compound & space group & case & functional & remark & result \\
\hline
ordered In$_{0.25}$Al$_{0.75}$Sb$_{0.25}$As$_{0.75}$ & P3m1 & -1.5% biaxial strain parallel to (10$\bar{1}$0) & r2SCAN+SOC & - & strain energy per atom 4.978 meV atom⁻¹; average in-plane stress (tensile positive) -2.090 GPa \\
LiAuTe & F$\bar{4}$3m & - & DFT (PBEsol) & - & bulk modulus 63 GPa \\
Al$_{4}$BAs$_{5}$ & R3m & with the lattice vectors of Al$_{4}$BP$_{5}$ & DFT-LDA & - & computed VBM–CBM gap 0.79 eV \\
SbSeCl & C2/m & - & r2SCAN+rVV10 & - & V/N 27.4 Å^3/atom \\
Cr4In & I4/m & - & vdW-DF3-opt1 & - & V/N 12.9 Å^3/atom \\
NiAg$_{2}$Sn$_{2}$ & P$\bar{6}$m2 & - & PET-OMat-S (machine-learned potential) & without LO-TO splitting & highest-frequency Γ mode without LO–TO splitting 192 cm-1 \\
ZrPd2O6 & P-31m & - & DFT-LDA & - & computed VBM–CBM gap 1.15 eV \\
BaMn$_{2}$BiAs & I4mm & - & r2SCAN meta-GGA & not the ground state; doubtful: it relaxed to a cell whose proportions differ from the given one's by over 8% & min. optical phonon freq. at Γ (imag. as negative) 67.55 cm-1 \\
KNaSe & P4/nmm & - & r2SCAN meta-GGA & - & ε$_{s}$ 8.0 \\
AgHg$_{2}$GaTe$_{4}$ & I$\bar{4}$2m & - & HSE06 hybrid DFT & - & m$_{e}$* 0.04 m_0 \\
Cs$_{2}$TiF$_{4}$Cl$_{2}$ & C2/m & +0.8% biaxial strain parallel to (001) & DFT (PBEsol) & - & V/N 26.6 Å^3/atom \\
AgCuAl$_{2}$S$_{4}$ & I$\bar{4}$2m & - & HISS & - & bulk modulus 79 GPa \\
B4N2PAs & R3m & +1.6% uniaxial strain along [11-20] & HSE06 hybrid DFT & - & V/N 9.2 Å^3/atom \\
ordered EuRh$_{2}$As$_{0.5}$P$_{1.5}$ & Amm2 & - & r2SCAN meta-GGA & - & transverse elastic wave velocity in the polycrystal 2.729 km s⁻¹; Debye temperature from elastic constants 355.4 K \\
ordered Mg$_{0.5}$Cd$_{0.25}$Zn$_{0.25}$O & R3m & - & MACE-MPA-0 (machine-learned potential) & - & Voigt–Reuss–Hill shear modulus 68.46 GPa; Young's modulus E in the Hill approximation 178.2 GPa; C$_{11}$ 248.7 GPa; C$_{12}$ 100.6 GPa; C$_{13}$ 91.85 GPa; C$_{33}$ 280.1 GPa \\
ZnZr$_{3}$ & Pmm2 & - & HSE06 hybrid DFT & - & mean Fermi speed 2.381 10⁵ m/s \\